Relaxed structures from a DFT study of Bi on P's site at the In core of the 90° Shockley partial in InP (F-43m)

They can include metastable forms and reference structures, such as a clean host or a free molecule. Learned potentials proposed many of the starting structures, and made any amorphous part.

The defect in the dipole's cell (BiIn288P287), relaxed in r2SCAN:
576
Lattice="20.4103 -20.5032 0.021 22.9027 20.5032 -0.0398 0 0 16.707" pbc="T T T"
P 11.421 -10.678 0.011
P 18.675 -10.676 0.007
P 25.875 -10.667 0.005
In 21.091 -9.826 0.006
In 28.277 -9.829 0.007
P 21.135 -7.266 0.018
P 28.3 -7.273 0.017
In 8.944 -6.38 0.004
In 16.316 -6.364 0.032
In 23.545 -6.405 0.015
In 30.696 -6.431 0.035
P 30.777 -3.865 0.021
P 37.687 -3.927 0.001
P 23.693 -3.845 0.017
In 18.898 -2.972 0.043
In 26.098 -2.965 0.007
In 21.71 0.436 0.038
P 36.882 2.935 -0.011
P 22.068 2.981 0.018
P 15.015 3.107 0.003
In 17.391 3.901 0.029
In 24.486 3.856 0.007
P 17.443 6.445 0.026
P 24.6 6.412 0.005
P 31.889 6.353 0.036
In 34.312 7.245 -0.014
In 12.661 7.259 -0.015
In 19.834 7.278 0.013
In 27.02 7.256 0.006
P 12.647 9.801 -0.003
P 19.835 9.829 0.014
P 27.05 9.817 -0.006
In 15.041 10.632 0.045
In 22.229 10.685 -0.005
In 29.47 10.672 0.003
P 22.165 13.241 -0.017
P 29.432 13.234 -0.027
In 17.387 14.028 0.001
In 24.567 14.089 -0.032
P 16.44 -3.801 0.071
P 19.281 -0.431 0.105
In 31.872 3.776 0.115
P 15.002 13.18 0.098
In 33.18 -3.085 0.295
In 14.581 0.6 0.273
P 33.933 -0.615 0.902
In 11.984 0.687 1.2
P 36.007 -0.628 1.739
P 11.471 3.113 1.939
In 12.654 -6.281 2.043
P 12.688 -3.693 1.992
P 7.003 -0.475 1.986
P 30.053 -0.502 2.017
In 4.617 0.41 1.997
In 25.394 0.44 2.004
In 40.846 0.447 2.026
P 4.39 2.97 2.036
In 6.774 3.856 2.009
In 9.074 7.26 2.046
In 23.214 17.511 2.034
P 22.841 20.059 2.019
P 17.625 -17.507 2.078
In 20.036 -16.649 2.077
P 19.914 -14.095 2.084
P 27.092 -14.095 2.064
In 15.032 -13.265 2.092
In 22.322 -13.245 2.082
P 15.036 -10.686 2.092
P 22.286 -10.688 2.092
P 29.448 -10.697 2.09
In 31.853 -9.895 2.097
In 10.215 -9.786 2.102
In 17.462 -9.822 2.096
In 24.686 -9.828 2.094
P 31.838 -7.357 2.104
P 17.515 -7.257 2.113
P 24.718 -7.273 2.101
P 10.219 -7.207 2.088
In 19.942 -6.407 2.107
In 27.117 -6.427 2.099
P 5.156 -3.867 2.072
P 27.224 -3.869 2.093
P 20.096 -3.848 2.12
In 36.51 -3.141 2.105
In 7.576 -2.993 2.081
In 22.52 -2.975 2.1
In 29.619 -3.042 2.106
In 15.214 -2.873 2.143
P 22.958 -0.437 2.076
P 18.495 2.977 2.127
P 25.714 2.985 2.077
In 35.548 3.72 2.076
In 20.893 3.84 2.112
In 28.167 3.816 2.08
In 13.838 3.976 2.072
P 35.511 6.315 2.064
P 21.002 6.401 2.103
P 28.245 6.381 2.086
P 13.855 6.507 2.095
In 30.679 7.225 2.129
In 16.261 7.281 2.117
In 23.401 7.265 2.094
P 16.248 9.825 2.129
P 23.423 9.824 2.086
P 30.702 9.801 2.09
In 18.639 10.67 2.105
In 25.832 10.672 2.079
P 18.581 13.222 2.101
P 25.776 13.231 2.061
In 20.966 14.088 2.077
In 28.189 14.081 2.057
P 20.828 16.644 2.052
In 34.219 -6.537 2.232
In 18.119 0.427 2.226
P 33.039 2.881 2.253
P 34.161 -3.998 2.416
P 15.676 -0.353 2.394
In 32.355 0.414 2.656
Bi 10.811 -0.315 3.648
P 39.561 -0.436 4.043
In 28.833 0.426 4.049
In 37.082 0.428 3.987
In 8.124 0.493 4.04
In 11.348 -3.049 4.113
P 3.537 -0.456 4.134
P 26.45 -0.443 4.145
In 1.133 0.429 4.133
P 7.936 3.037 4.109
P 36.853 2.971 4.146
In 39.292 3.841 4.121
In 10.336 3.858 4.091
P 10.27 6.423 4.125
P 29.421 13.219 4.147
P 24.422 16.644 4.129
In 19.632 17.527 4.13
P 21.233 -17.522 4.162
In 23.635 -16.667 4.156
P 16.278 -14.103 4.173
P 23.512 -14.113 4.168
In 25.908 -13.262 4.161
In 18.699 -13.245 4.171
P 11.42 -10.688 4.189
P 18.676 -10.686 4.179
P 25.857 -10.709 4.177
In 28.253 -9.878 4.179
In 13.83 -9.767 4.17
In 21.09 -9.832 4.18
P 21.137 -7.274 4.19
P 28.246 -7.336 4.188
P 13.856 -7.182 4.151
In 30.656 -6.593 4.2
In 8.934 -6.406 4.18
In 16.308 -6.367 4.195
In 23.541 -6.406 4.186
P 30.637 -4.07 4.179
P 8.868 -3.857 4.162
P 37.698 -3.9 4.208
P 16.436 -3.807 4.209
P 23.683 -3.85 4.189
In 3.922 -3.003 4.16
In 18.903 -2.971 4.207
In 26.087 -2.989 4.178
P 19.387 -0.444 4.25
In 21.807 0.432 4.187
P 29.363 2.943 4.192
P 22.094 2.982 4.189
P 14.97 3.104 4.185
In 24.508 3.844 4.17
In 17.362 3.884 4.214
P 31.883 6.346 4.244
P 17.438 6.437 4.208
P 24.609 6.403 4.176
In 27.025 7.249 4.172
In 34.313 7.231 4.16
In 12.647 7.3 4.176
In 19.83 7.273 4.193
P 12.634 9.839 4.184
P 19.837 9.825 4.189
P 27.047 9.809 4.166
In 15.047 10.62 4.225
In 22.23 10.683 4.177
In 29.466 10.659 4.172
P 22.169 13.239 4.165
In 17.388 14.047 4.195
In 24.57 14.089 4.152
In 31.854 3.769 4.336
P 15.02 13.16 4.275
In 32.923 -3.125 4.496
In 14.577 0.594 4.598
P 32.253 -0.636 5.134
P 30.176 -0.632 5.96
In 12.084 0.625 6.027
P 36.119 -0.5 6.133
In 40.815 0.436 6.132
In 20.026 -16.66 6.249
P 12.727 -3.695 6.226
In 7.594 -2.985 6.238
P 7.125 -0.447 6.186
In 4.714 0.416 6.217
P 4.415 2.972 6.218
P 11.494 3.122 6.213
In 6.793 3.866 6.218
In 9.088 7.261 6.216
P 25.789 13.237 6.242
In 28.203 14.089 6.237
P 20.83 16.659 6.222
In 23.218 17.523 6.217
P 22.844 20.072 6.169
P 17.605 -17.514 6.251
P 19.905 -14.103 6.261
P 27.103 -14.086 6.251
In 22.315 -13.253 6.257
In 15.074 -13.22 6.262
P 15.052 -10.654 6.253
P 22.277 -10.695 6.269
P 29.454 -10.692 6.266
In 31.852 -9.872 6.302
In 10.221 -9.784 6.283
In 17.479 -9.811 6.267
In 24.676 -9.834 6.261
P 17.525 -7.253 6.272
P 24.704 -7.28 6.276
P 31.839 -7.332 6.313
P 10.229 -7.203 6.268
In 27.105 -6.452 6.277
In 19.95 -6.404 6.278
In 12.667 -6.285 6.255
P 5.174 -3.856 6.251
P 27.187 -3.898 6.278
P 20.105 -3.849 6.285
In 29.578 -3.125 6.251
In 22.528 -2.974 6.281
In 36.501 -3.047 6.28
In 15.272 -2.903 6.314
P 22.963 -0.437 6.284
In 25.367 0.457 6.263
P 18.526 2.98 6.293
P 25.699 3 6.27
In 20.918 3.848 6.28
In 28.137 3.849 6.256
In 35.641 3.844 6.276
In 13.854 4.014 6.269
P 21.016 6.408 6.279
P 28.237 6.407 6.27
P 35.56 6.403 6.251
P 13.861 6.538 6.27
In 16.27 7.297 6.297
In 23.415 7.268 6.267
In 30.668 7.255 6.311
P 16.255 9.838 6.315
P 23.434 9.828 6.265
P 30.701 9.824 6.269
In 18.649 10.67 6.279
In 25.843 10.677 6.257
P 18.595 13.218 6.275
In 20.973 14.102 6.251
In 34.231 -6.527 6.379
In 18.273 0.418 6.374
P 33.223 2.94 6.435
P 34.185 -3.983 6.494
P 15.875 -0.413 6.539
In 33.842 0.465 6.824
P 10.734 -0.404 8.004
In 8.33 0.45 8.244
In 29.133 0.433 8.205
In 37.357 0.406 8.165
P 21.236 -17.519 8.332
In 23.637 -16.664 8.325
P 23.521 -14.104 8.339
In 25.906 -13.212 8.324
P 25.875 -10.661 8.347
In 13.843 -9.795 8.348
In 28.278 -9.824 8.348
P 13.888 -7.226 8.323
P 8.879 -3.801 8.341
In 3.957 -2.983 8.348
In 11.31 -2.899 8.251
P 39.743 -0.45 8.263
P 3.579 -0.437 8.329
P 26.65 -0.435 8.279
In 1.141 0.43 8.305
P 36.882 2.938 8.343
P 7.974 3.003 8.292
P 29.399 2.973 8.323
P 15.025 3.126 8.344
In 10.334 3.923 8.306
In 39.296 3.856 8.314
P 10.269 6.466 8.317
In 34.312 7.247 8.346
P 27.061 9.831 8.35
P 22.181 13.256 8.342
P 29.449 13.253 8.33
In 24.584 14.106 8.332
P 24.449 16.664 8.307
In 19.635 17.498 8.318
P 16.283 -14.089 8.354
In 18.704 -13.235 8.353
P 11.421 -10.676 8.376
P 18.674 -10.675 8.361
In 21.09 -9.823 8.359
P 21.133 -7.263 8.372
P 28.298 -7.267 8.366
In 8.963 -6.362 8.354
In 16.331 -6.395 8.37
In 23.542 -6.401 8.367
In 30.695 -6.429 8.389
P 30.774 -3.862 8.375
P 37.689 -3.922 8.357
P 16.48 -3.844 8.375
P 23.692 -3.839 8.372
In 18.929 -2.983 8.381
In 26.098 -2.96 8.36
P 19.454 -0.463 8.431
In 21.834 0.445 8.383
P 22.101 2.995 8.373
In 17.4 3.906 8.375
In 24.511 3.87 8.362
P 24.614 6.424 8.362
P 31.889 6.355 8.396
P 17.459 6.453 8.38
In 12.663 7.292 8.366
In 19.848 7.29 8.368
In 27.032 7.269 8.36
P 12.648 9.827 8.364
P 19.847 9.841 8.37
In 15.046 10.644 8.406
In 22.241 10.698 8.353
In 29.48 10.688 8.356
In 17.39 14.035 8.359
In 31.873 3.777 8.472
P 15.004 13.191 8.456
In 33.176 -3.085 8.648
In 14.627 0.591 8.57
P 33.926 -0.614 9.255
In 12.132 0.575 9.878
P 35.999 -0.625 10.091
P 12.766 -3.722 10.289
P 22.855 20.063 10.346
P 17.634 -17.502 10.428
In 20.047 -16.646 10.425
P 19.918 -14.091 10.436
P 27.088 -14.055 10.403
In 15.033 -13.261 10.445
In 22.327 -13.243 10.429
P 15.036 -10.682 10.444
P 22.285 -10.685 10.443
P 29.446 -10.665 10.44
In 24.686 -9.826 10.441
P 10.235 -7.174 10.446
In 27.113 -6.421 10.449
In 12.679 -6.298 10.386
P 27.22 -3.862 10.448
P 5.235 -3.808 10.44
In 15.29 -2.913 10.444
P 30.045 -0.497 10.378
P 7.288 -0.359 10.439
In 4.821 0.43 10.4
In 25.417 0.444 10.376
In 40.857 0.453 10.366
P 4.406 2.975 10.389
P 11.457 3.026 10.38
P 25.726 2.993 10.438
In 35.548 3.721 10.431
In 28.176 3.826 10.439
In 6.765 3.903 10.351
In 13.815 3.942 10.415
P 35.513 6.317 10.42
P 28.253 6.394 10.443
In 9.066 7.299 10.388
P 23.444 9.844 10.443
P 30.711 9.823 10.446
In 25.854 10.703 10.437
P 25.817 13.265 10.421
In 20.969 14.09 10.432
In 28.235 14.133 10.421
P 20.834 16.646 10.407
In 23.22 17.515 10.391
In 31.854 -9.881 10.464
In 10.219 -9.76 10.464
In 17.465 -9.822 10.454
P 17.515 -7.256 10.472
P 24.715 -7.269 10.453
P 31.838 -7.346 10.463
In 19.942 -6.404 10.466
P 20.096 -3.845 10.482
In 36.508 -3.136 10.458
In 22.523 -2.971 10.459
In 29.615 -3.037 10.461
In 7.662 -2.904 10.455
P 15.942 -0.43 10.541
P 22.988 -0.436 10.465
In 18.314 0.431 10.507
P 18.527 2.989 10.467
In 20.917 3.858 10.462
P 21.018 6.416 10.458
P 13.852 6.479 10.456
In 30.684 7.242 10.487
In 16.256 7.268 10.465
In 23.417 7.284 10.451
P 16.248 9.815 10.485
In 18.638 10.667 10.459
P 18.583 13.219 10.455
In 34.22 -6.531 10.589
P 33.039 2.882 10.609
P 34.16 -3.993 10.771
In 32.351 0.415 11.012
P 12.389 -0.453 12.228
In 37.08 0.43 12.333
P 3.548 -0.443 12.437
P 39.556 -0.437 12.375
In 28.832 0.429 12.416
P 21.234 -17.518 12.512
In 23.636 -16.663 12.505
P 16.281 -14.098 12.525
P 23.51 -14.109 12.517
In 25.903 -13.253 12.513
In 18.702 -13.24 12.524
P 11.424 -10.679 12.543
P 18.676 -10.679 12.539
P 25.852 -10.701 12.529
In 28.243 -9.86 12.528
In 13.837 -9.764 12.526
In 21.092 -9.829 12.535
P 28.242 -7.321 12.54
P 13.86 -7.181 12.512
In 23.541 -6.407 12.544
In 9.032 -6.235 12.535
P 30.637 -4.063 12.533
P 9.068 -3.627 12.525
In 3.94 -2.986 12.513
In 26.084 -2.989 12.537
In 11.653 -2.902 12.452
P 26.45 -0.442 12.523
In 1.14 0.434 12.455
P 14.941 2.982 12.501
P 22.1 2.988 12.545
P 36.856 2.972 12.497
P 7.881 3.126 12.461
In 17.33 3.836 12.546
In 39.294 3.845 12.469
In 24.515 3.856 12.527
In 10.277 3.955 12.454
P 24.625 6.419 12.531
P 10.26 6.495 12.473
In 34.315 7.238 12.514
In 12.66 7.292 12.539
In 19.811 7.252 12.543
In 27.042 7.281 12.526
P 12.641 9.832 12.542
P 19.831 9.809 12.542
P 27.084 9.85 12.52
In 22.225 10.679 12.531
In 29.506 10.733 12.525
P 22.174 13.237 12.518
P 29.511 13.315 12.503
In 17.388 14.045 12.548
In 24.576 14.095 12.505
P 24.437 16.651 12.48
In 19.628 17.527 12.479
P 21.134 -7.269 12.551
In 30.653 -6.585 12.557
In 16.31 -6.359 12.556
P 37.695 -3.902 12.559
P 16.431 -3.795 12.579
P 23.679 -3.849 12.551
In 18.899 -2.961 12.565
P 19.379 -0.433 12.643
In 14.759 0.414 12.617
In 21.808 0.436 12.568
In 8.36 0.602 12.588
P 29.365 2.948 12.551
P 17.416 6.395 12.554
P 31.886 6.351 12.597
In 15.049 10.617 12.579
P 15.021 13.157 12.628
In 31.857 3.773 12.691
In 32.923 -3.122 12.851
P 32.256 -0.634 13.49
In 10.818 0.597 13.882
P 30.181 -0.632 14.318
P 36.125 -0.499 14.484
P 6.98 -0.424 14.514
In 40.797 0.435 14.465
P 11.43 3.029 14.511
P 22.817 20.066 14.477
P 17.6 -17.515 14.6
In 20.019 -16.658 14.597
P 19.905 -14.102 14.613
P 27.083 -14.067 14.616
In 22.315 -13.253 14.609
In 15.078 -13.216 14.617
P 22.278 -10.695 14.624
P 29.444 -10.663 14.617
P 15.054 -10.649 14.612
In 10.219 -9.77 14.628
In 17.477 -9.798 14.627
In 24.679 -9.84 14.621
P 24.706 -7.285 14.632
P 10.229 -7.184 14.621
P 17.517 -7.234 14.643
In 27.105 -6.454 14.636
In 19.945 -6.395 14.64
In 12.669 -6.301 14.625
P 27.188 -3.901 14.634
P 5.197 -3.847 14.593
P 12.737 -3.719 14.645
In 29.579 -3.124 14.606
In 22.516 -2.975 14.642
In 36.501 -3.047 14.631
In 7.608 -2.912 14.581
In 4.611 0.421 14.572
In 25.342 0.456 14.635
P 4.381 2.98 14.582
P 18.495 2.979 14.641
P 25.692 2.999 14.629
In 20.899 3.839 14.628
In 35.645 3.845 14.628
In 6.755 3.886 14.581
In 13.82 3.853 14.597
In 28.131 3.851 14.611
P 13.837 6.412 14.61
P 21.005 6.4 14.629
P 28.237 6.411 14.622
P 35.565 6.403 14.601
In 16.232 7.243 14.643
In 9.059 7.298 14.564
In 23.408 7.264 14.617
P 23.434 9.825 14.615
P 30.703 9.835 14.62
In 18.63 10.645 14.629
In 25.845 10.679 14.606
P 18.584 13.197 14.625
P 25.799 13.239 14.591
In 20.962 14.09 14.599
In 28.214 14.102 14.583
P 20.819 16.649 14.57
In 23.206 17.518 14.558
In 31.852 -9.872 14.653
P 31.84 -7.332 14.665
In 34.232 -6.527 14.732
P 20.088 -3.838 14.655
In 15.242 -2.913 14.692
P 22.927 -0.435 14.676
In 18.135 0.432 14.714
In 30.668 7.262 14.661
P 16.238 9.794 14.665
P 34.186 -3.983 14.847
P 15.677 -0.38 14.846
P 33.227 2.941 14.787
In 33.849 0.466 15.178
P 10.513 -0.453 16.202
In 37.363 0.403 16.518
In 11.256 -2.89 16.629
P 3.438 -0.473 16.64
P 39.75 -0.451 16.614
P 26.648 -0.439 16.632
In 1.042 0.425 16.642
In 8.144 0.396 16.608
In 29.132 0.432 16.557
P 7.944 2.975 16.639
In 10.285 3.943 16.583
P 10.25 6.478 16.642
P 24.422 16.644 16.648
P 21.212 -17.52 16.687
In 23.612 -16.657 16.686
P 16.283 -14.09 16.708
P 23.512 -14.1 16.698
In 18.704 -13.236 16.706
In 25.902 -13.219 16.699
In 13.842 -9.793 16.709
P 13.882 -7.221 16.698
P 8.84 -3.824 16.686
In 3.927 -3.004 16.676
P 29.397 2.972 16.674
In 39.295 3.854 16.667
In 19.633 17.495 16.668
